According to mBEEF, a neutral vacant nickel site (Va_{Ni}) (site 3 of 5) in VNi14Ge [P4/mmm] (32-atom simulation cell) (remark: doubtful) has a density of states within about 0.4 eV of the Fermi energy of 0.746 states/eV per atom, an electron spin polarization in an energy window around EF of -52.24 %, a M_tot per cell of 11.96 μ_B and a maximum spin magnetic moment on a single atom of 1.213 μ_B. At the rVV10 level, Ni2GaS3 [Cc] shows a density of states within about 0.4 eV of the Fermi energy of 0.803 states/eV per atom. According to DFT-PBEsol, NaSi3Ge3 [Cmc21] has a density of states within about 0.4 eV of the Fermi energy of 0.246 states/eV per atom and a maximum zone-centre vibrational frequency of the computational cell of 430.2 cm⁻¹. According to HISS, a neutral copper antisite on the platinum site (CuPt) in PtNiCuAl3 [P3m1] (36-atom simulation cell) has a density of states within about 0.4 eV of the Fermi energy of 0.196 states/eV per atom.